First-principles data

At the PET-OMAD-S (machine-learned potential) level, MgCdAl₃InS₈ (R3m, rhombohedral) shows an aggregate shear-wave velocity V_S of 2.960 km/s and a Debye temperature from elastic constants of 365.1 K.
According to PBEsol, NaLi₂Sc₃N₃Cl₃ (Cm, monoclinic) has an aggregate shear-wave velocity V_S of 3.471 km/s and a Debye temperature from elastic constants of 469.3 K.
At the PBE level, Zn₂Ge₂As₃P (C2, monoclinic) shows an aggregate shear-wave velocity V_S of 2.868 km/s and a Debye temperature from elastic constants of 334.5 K.
At the PET-OMAD-S (machine-learned potential) level, Pd₃PtSiGe₃ (Imm2, orthorhombic) shows an aggregate shear-wave velocity V_S of 1.896 km/s and a Debye temperature from elastic constants of 257.8 K.
At the MACE-MPA-0 (machine-learned potential) level, PtRuPd₂Ni₂Si₃ (Amm2, orthorhombic) shows an aggregate shear-wave velocity V_S of 2.579 km/s and a Debye temperature from elastic constants of 364.9 K.
According to PET-MAD-S 1.6+D3(BJ) (machine-learned potential), Cs₃Cd₂PbF₉ (P3̄m1, trigonal) has an aggregate shear-wave velocity V_S of 2.010 km/s and a Debye temperature from elastic constants of 250.9 K.
At the PET-OMat-S (machine-learned potential) level, ZnNiCr4Se8 (F-43m) shows an aggregate shear-wave velocity V_S of 2.247 km/s and a Debye temperature from elastic constants of 274.3 K.
At the PET-MAD-S 1.6 (machine-learned potential) level, Hf₃TiMo₂N₆ (P6̄2m, hexagonal) shows an aggregate shear-wave velocity V_S of 4.030 km/s and a Debye temperature from elastic constants of 605.1 K.